A surface N atom (bonded to 3 H and Si; donating an H bond to Br, donating an H bond to N; level with the adsorbate-free surface's top heavy atom) beside reacted HBr (split into Br (with no bond to the surface) and H (on N)) on Si(100)-(2×1), with one NH2 and one H on each dimer, and every NH2 on the same side of the row (coverage 0.85 per nm²) was studied in HSE06 ΔSCF on r2SCAN+rVV10 geometries (remark: its lab check passed, but had no case like this; other products may be lower), where its N 1s XPS peak position on a binding-energy scale zeroed at the adsorbate-free surface's vacuum level and calibrated with one measured line equals 404.73 eV.
Within r2SCAN-D4/SMD//B3LYP-D4, the aqueous scission of the silicon–oxygen bond in Si(OSiH₃)₂(OCH₃)-OSiH₃ (a molecular model for SiO₂) by HF in the presence of H₃O⁺ (with 3 extra water molecules treated explicitly, 1 mol L⁻¹ preassembled etchant, via an associative pathway) (remark: this method missed its lab check; the change with temperature is unreliable) is found to have a log10 of the Eyring rate constant per bond (s⁻¹) at 80 °C and 1 M preassociated etchant of 2.1.
Within RPBE, model 2 of the a-SiO₂/a-InGaZnO₄ interface with a nearby oxygen vacancy (1.8 Å into the amorphous SiO2 from interface 1, total charge 0, reaction: Si-Si + H2O → Si-OH + H-Si) (remark: one path at one site in one model; the bonds that change differ from those named; may include a change elsewhere in the stack; more than one step, with one saddle converged; not checked against measurements) is found to have a ΔE‡ (forward) of 0.57 eV and a reverse activation energy of 1.97 eV.
a substrate-free SnO₂ film (tetragonal rutile, P42/mnm) with (100) orientation and 6 layers of cations (uncovered surfaces) was studied in r2SCAN+rVV10 (remark: not checked against measurements), where its eff. coordination no., cation layer 1 from the surface, avg. of both faces equals 4.9, its eff. coordination no., cation layer 2 from the surface, avg. of both faces equals 6.0 and its eff. coordination no., cation layer 3 from the surface, avg. of both faces equals 6.0.
An ordered monolayer of the aminosilane C15H35NSi (O-H* + R-SiMe2(NMe2) → O-SiMe2R* + HNMe2, R = undecyl) on hydroxylated α-quartz SiO₂(0001) (9.7 geminal silanols/nm²) (surface density 3.25 molecules per nm², 2 in each cell) was studied in BEEF-vdW on rev-vdW-DF2 geometries (remark: not checked against measurements), where its ΔE_rxn per molecule (vs uncoated surface + gas, negative if favourable) equals -0.52 eV.
Within HSE06 on r2SCAN geometries, an O atom (bonded to 1 Ga and 2 Zn; 3.68 Å from the defect) at an O vacancy (charge 0; the missing O was bonded to 2 Ga and 1 Zn; nearest metals Ga at 2.1 Å, Ga at 2.4 Å, Zn at 2.6 Å, In at 3.6 Å and In at 3.6 Å) in amorphous InGaZnO₄ with a low mass density of 4.75 g cm⁻³ (remark: such values missed their lab check; a learned potential made the glass) is found to have a nuclear quadrupole coupling constant C_Q of ¹⁷O of 5.02 MHz.
NiSi (Pmmn) (r2SCAN structure, axes a < b < c) was studied in r2SCAN + Boltzmann transport with a constant mean free path (remark: not checked against measurements), where its transverse orbital magnetoresistance ratio averaged over three axes for field times mean free path of 100 T nm equals 0.73 %, its transverse orbital magnetoresistance ratio averaged over three axes for field times mean free path of 1000 T nm equals 30 %, its longitudinal orbital magnetoresistance Δρ/ρ at Bℓ = 100 T nm, averaged over three axes equals 0.41 % and its longitudinal orbital magnetoresistance Δρ/ρ at Bℓ = 1000 T nm, averaged over three axes equals 13 %.
individual Sn atom on a free-standing 1H-WS₂ membrane with a single-atom W vacancy (adsorbed state, relaxed) was studied in r2SCAN+rVV10 (remark: this method missed its lab check), where its absolute out-of-plane displacement from the sheet mid-plane equals 2.86 Å.
bulk GaAs (F-43m) in which 3.7% of the arsenic sites are occupied by carbon (impurity density 8.1×10²⁰ cm⁻³) (periodic charge-neutral doping, pristine r2SCAN lattice constants, SOC not included) was studied in r²SCAN (remark: not checked against measurements), where its dopant-induced VB edge shift (host-core reference) equals 0.029 eV, its band-unfolding weight of the VBM state equals 98 %, its atom-projected weight of C at the valence band edge EV equals 1.9 %, its CBM shift upon doping, with host-core alignment equals -0.202 eV, its unfolded spectral weight of the conduction band minimum equals 79 % and its percentage contribution of carbon to the conduction band minimum (CBM) equals 5.7 %.
Within RPBE, iron on the cobalt site at the prism-plane a-type edge dislocation in Co (P6₃/mmc) (slip vector 1/3⟨11-20⟩, slip plane (11̄00), dislocation line parallel to [0001], linear defect density 1 per 8.2 Å) (remark: the same calculation in r2SCAN missed its lab check in other metals) is found to have a binding energy to the dislocation (positive = attractive) of 0.36 eV.
Within rev-vdW-DF2, BOC(CF₃)(CHC(CF₃)(O))/Ru(0001) is found to have a net charge of the adsorbed species by Bader analysis of -0.95 e, an adsorption-induced work function change at a coverage of one adsorbate per 1.59 nm² of 0.21 eV and a wavenumber of the stiffest harmonic adsorbate mode of 3042 cm-1.
Al(iPr-amd)I2 adsorbed on Al-terminated θ-CuAl2(001) (iPr-amd: N,N'-diisopropylacetamidinate) was studied in rev-vdW-DF2 (remark: some starts fell apart, so it may be short-lived), where its longest C-C bond length in the adsorbate equals 1.53 Å, its length of the longest Al-N bond within the adsorbed species equals 2.02 Å, its length of the longest C-N bond within the adsorbed species equals 1.53 Å and its length of the longest Al-I bond within the adsorbed species equals 2.88 Å.
Within HSE06 ΔSCF on r2SCAN geometries, an In atom (with a share of the trapped electrons; neighbours O at 2.15, 2.15, 2.28, 2.40 and 2.59 Å; nearest metal In at 2.90 Å; 2.73 Å from the defect) at interstitial H (charge -1; as a hydroxyl; nearest metals In at 2.6 Å, In at 2.6 Å, In at 2.7 Å, Ga at 2.8 Å and In at 2.8 Å) in amorphous In-Ga-Zn-O (In:Ga:Zn = 2:2:1) (remark: not checked against measurements; a learned potential made the glass; it may ionize in a larger cell; metals trap two of the electrons, and in HSE06 such forms are almost never as stable as charge +1; without the cell's charged background, about 0.2 eV higher per unit of positive charge) is found to have an indium 3d core-level binding energy minus its mean value in the film without defects of -1.06 eV.
V_O–F complex near the a-Al₂O₃/a-InGaZnO₄ interface (at a depth of 6.4 Å in amorphous InGaZnO₄ from interface 1) was studied in HISS (remark: one site in one model; not checked against measurements), where its fluorine binding energy (positive when bound, relative to the free atom) for a charge-conserving reaction at q = +1 equals 5.42 eV and its dissociation energy for release of a free F atom, EF = E_CBM of a-InGaZnO₄ equals 4.74 eV.
Within r2SCAN with semicore states, an O atom (bonded to 4 In at 2.11 to 2.29 Å) in amorphous In-Ga-Zn-O (In:Ga:Zn = 4:2:3) (no defects, quench #5) (remark: such values missed their lab check; a learned potential made the glass) is found to have a nuclear quadrupole coupling constant C_Q of ¹⁷O of -2.16 MHz.
Within LDA on r2SCAN+rVV10 geometries, a freestanding (101)-oriented tetragonal HfO₂ (P42/nmc) thin film with a thickness of 6 cation layers (orientation given for a 3.6 × 3.6 × 5.2 Å bulk cell, uncapped, dysprosium doping in the second cation plane, 2 Dy in place of Hf with 1 oxygen vacancy per 45 Å² cell) (remark: the same calculation in r2SCAN+rVV10 missed its lab check; the doped film is only metastable; the doped film is only metastable with the dopants in the middle) is found to have a segregation energy from the film's middle (negative if favorable) of -0.489 eV per Dy.
Within r2SCAN+rVV10, the reaction InMe3 → InMe2* + Me* (dissociative adsorption) on bare Mo(110) (1.12 nm² cell) (remark: not checked against measurements; other bonds change too) is found to have a ΔE_rxn from the separated reactants to the product of -4.39 eV.
the product complex of the gas-phase reaction Ru(C2H5)Cp(CO)2 + SiH(NH2)3 → RuH(C2H5)(CO)2 + Si(NH2)3(cyclo[CHCHCHCHCH]) (singlet; second reactant: a molecular model of a hydride on nitride; surface modeled: silicon nitride) was studied in r2SCAN-D4//ωB97X-D3(BJ) (remark: not checked against measurements), where its enthalpy relative to the separated reactants at 298 K equals 103.2 kJ mol⁻¹.
[TiO(SO₄)(H₂O)₄](aq) (distorted octahedral, singlet, ligand bound by 1 sulfuryl O; ligand, in any protonation state: sulfate) was studied in ωB97M-V/SMD//B3LYP-D4 with no outer waters, where its energy of the highest occupied molecular orbital equals -10.232 eV, its LUMO level (possibly a diffuse orbital) equals 0.236 eV, its continuum-model energy of solvation equals -314.7 kJ mol⁻¹ and its molecular dipole moment equals 25.39 D.
The reaction C2H2N3* + H* → triazole at a full inhibitor layer of 1,2,4-triazole (bound by triazole + OH* → C2H2N3* + H2O; 4.2 per nm²) on non-crystalline HfO₂ with 6.7 surface OH groups per square nanometer (simulation cell cross-section 1.19 nm²) was studied in transition-state theory on optB88-vdW//r2SCAN+rVV10 (remark: r2SCAN+rVV10 missed its lab check on layers' densities and losses; one patch of a glass that a learned potential made; other bonds change too; the loss may only thin the layer), where its log10(r_net / s⁻¹) per site at 150 °C, competing reactions neglected equals -1.7, its log10(r_net / s⁻¹) per site at 250 °C, competing reactions neglected equals 2.1, its log10(r_net / s⁻¹) per site at 350 °C, competing reactions neglected equals 4.5 and its log10(r_net / s⁻¹) per site at 450 °C, competing reactions neglected equals 6.2.
the gas-phase addition WO2Cl2 + CH3OH → WO(CH3O)(OH)Cl2 was studied in PW6B95-D3(BJ)//ωB97X-D3(BJ) (remark: not checked against measurements), where its ΔrH(298 K) equals -67.9 kJ mol⁻¹.
Chromium replacing titanium in TiSi₂ (Fddd) (axes labelled so that c > b > a) was studied in LAK + defect scattering theory (remark: not checked against measurements), where its orientationally averaged specific residual resistivity (dilute limit) equals 9.28 μΩ cm per at.%.
Within PBEsol on rescaled r2SCAN geometries, an excess oxygen atom in a-Ta₄N₅ (mean over cells, most stable site half filled in equilibrium with ideal triplet O2 gas) (remark: not checked against measurements; a most stable site has a host atom moved to another place, and a lower one may have been missed; a learned potential made the glass) is found to have a decimal logarithm of the gas-phase pressure in bar at 25 °C of -132.4, a decimal logarithm of the gas-phase pressure in bar at 100 °C of -103.9 and a decimal logarithm of the gas-phase pressure in bar at 400 °C of -53.4.
An O atom (bonded to 3 In; to 3 In and 1 Zn without the defect; 3.04 Å from the defect) at interstitial H (charge -1; as a hydroxyl; nearest metals In at 2.6 Å, In at 2.6 Å, In at 3.2 Å, Ga at 3.3 Å and Zn at 3.7 Å) in amorphous In-Ga-Zn-O (In:Ga:Zn = 3:1:1) was studied in r²SCAN (remark: not checked against measurements; a learned potential made the glass; metals trap two of the electrons, and in HSE06 such forms are almost never as stable as charge +1; without the cell's charged background, about 0.2 eV higher per unit of positive charge; with the core hole its sign may differ), where its initial-state oxygen 1s core-electron binding energy minus its mean value in the film without defects equals -0.44 eV and its initial-state chemical shift of the O 1s XPS binding energy from the same atom's defect-free value equals -0.81 eV.